DFT results

Formula	Space group	Functional	net magnetic moment μ [μ_B/atom]
VAg$_{2}$O$_{4}$	Imma	r2SCAN	0.0